DFT results

[PET-MAD-S 1.6 (machine-learned potential)] hexagonal AsIn₂P (P6̄m2, #187): E − E(P3̄m1 order, 12% unlike pairs) = 0.537 meV per atom
[r2SCAN+rVV10] trigonal CNbTi (P3m1, #156), P3m1 atomic arrangement with 50% mixed pairs (remark: doubtful: it includes the strain energy of another functional's geometry): E − E(P3̄m1 order, 12% unlike pairs) = 8.361 meV per atom